## N-covered NiAl(110) at a coverage of 4.3 N atoms/nm², starting from the clean surface, reaction NH3(g) → N(surface) + 3/2 H2(g), A = 0.92 nm² per surface cell
rev-vdW-DF2//r2SCAN+rVV10 results
remark: r2SCAN+rVV10 missed its lab check; a rebuilt layer, which a real surface needn't reach
avg. reaction energy, zero to current coverage: 0.51 eV

## Br-capped Si(100)-(2×1) dimer surface, one Br per dimer atom, after F substitution of 0.8 Br per square nanometre, reaction Br(surface) + HF(g) → F(surface) + HBr(g), A = 1.18 nm² per surface cell
RPA@PBEsol//r2SCAN+rVV10 results
remark: r2SCAN+rVV10 missed its lab check on metals
avg. reaction energy, zero to current coverage: -0.09 eV

## N-covered Ru(10-10) at a coverage of 8.7 N atoms/nm², starting from the clean surface, reaction NH3(g) → N(surface) + 3/2 H2(g), A = 0.92 nm² per surface cell
rev-vdW-DF2//r2SCAN+rVV10 results
remark: r2SCAN+rVV10 missed its lab check; r2SCAN+rVV10's magnetism here may be an artefact
avg. reaction energy, zero to current coverage: 0.22 eV

## S-covered Nb(110) at a coverage of 1.1 S atoms/nm², starting from the clean surface, reaction H2S(g) → S(surface) + H2(g), A = 0.92 nm² per surface cell
r2SCAN+rVV10 results
remark: this method missed its lab check
avg. reaction energy, zero to current coverage: -3.61 eV

## H-covered Mo(100) at a coverage of 7.6 H atoms/nm², starting from the clean surface, reaction H(g) → H(surface), A = 0.79 nm² per surface cell
r2SCAN+rVV10 results
remark: this method missed its lab check; r2SCAN+rVV10's magnetism here may be an artefact
avg. reaction energy, zero to current coverage: -3.05 eV

## initially bare α-Al2O3(0001), after replacing 7.3 O per nm² by S, reaction O(surface) + H2S(g) → S(surface) + H2O(g), 1.37 nm² cell
(RPA+rSE)@PBEsol//r2SCAN+rVV10 results
remark: not checked against measurements; a rebuilt layer, which a real surface needn't reach
avg. reaction energy, zero to current coverage: 0.84 eV

## reconstructed fluorinated wurtzite ZnO(10-10) surface bearing F, after replacement of 0.7 O atoms per nm² with 2 F each, reaction O(surface) + F2(g) → 2 F(surface) + 1/2 O2(g), A = 1.34 nm² per surface cell
r2SCAN+rVV10 results
remark: not checked against measurements
avg. reaction energy, zero to current coverage: -4.05 eV

## NbN(100), bare before modification, with each of 1.3 N per nm² replaced by 3 Cl, reaction N(surface) + 3 HCl(g) → 3 Cl(surface) + NH3(g), A = 0.78 nm² per surface cell
RPBE//r2SCAN+rVV10 results
remark: not checked against measurements
avg. reaction energy, zero to current coverage: -2.83 eV